Simulation summary

## near-interface Si vacancy, HfO2/SiO2 on (110) Si, 0.6 Å into the Si from interface 4, the lower (110) face of Si against SiO2, at a site bonded to 1 O + 3 Si
HSE results
remark: one site in one model; one charge is only metastable; the defect moves or rebonds away from this site; includes a wider rearrangement of the stack; not converged with the cell's size; this method missed its lab check
energy of the 0/-2 charge transition level above the valence-band maximum of silicon: 1.50 eV
(0/-2) charge transition level below the CBM of Si: -0.37 eV
ε(0/-2) − E_VBM, a-HfO2: 4.08 eV
Ec − E(0/-2), amorphous HfO2: 1.47 eV
ε(0/-2) − E_VBM, a-SiO2: 5.09 eV
Ec − E(0/-2), amorphous SiO2: 2.38 eV

## single Si vacancy in the near-interface region of SiO2 on (111)-oriented Si, 7.8 Å into the Si from interface 2, Si coordination 4
HSE results
remark: one site in one model; one charge is only metastable; a nearby site is lower; a lower state of another sort isn't counted; this method missed its lab check
energy of the +1/0 charge transition level above the valence-band maximum of silicon: -0.03 eV
(+1/0) charge transition level below the CBM of Si: 1.15 eV
ε(+1/0) − E_VBM, a-SiO2: 3.62 eV
Ec − E(+1/0), amorphous SiO2: 3.85 eV